Y3AlSi6N8O6 (space group #8) by PBEsol → avg. NN distance at the Al site (9 neighbors) 2.433 Å